Ce replacing Sr in strontium orthostannate (space group P4$_2$/ncm, tetragonal) (1 in 8) was studied in DFT-PBEsol (remark: doubtful), where its net spin moment of the cell equals 0.973 μB and its largest spin moment on one atom equals 0.808 μB.

Bi replacing Te in ordered ZnSe$_{0.75}$Te$_{0.25}$ (space group Pmm2, orthorhombic) (1 in 4) was studied in DFT (LDA) (remark: doubtful), where its net spin moment of the cell equals 0.232 μB and its largest spin moment on one atom equals 0.033 μB.

Within DFT-PBEsol, a neutral missing Sc atom (site 3 of 4) in Y$_3$Sc$_4$InN$_8$ (space group R3m, rhombohedral) (48-atom cell) (remark: doubtful: the moment doesn't fit the electron count, so bands are partly filled on this k-mesh) is found to have a net spin moment of the cell of 1.625 μB and a largest spin moment on one atom of 0.244 μB.

Within N12, Ga replacing Fe in R-phase BFO (1 in 8) is found to have a net spin moment of the cell of 4.997 μB and a largest spin moment on one atom of 3.606 μB.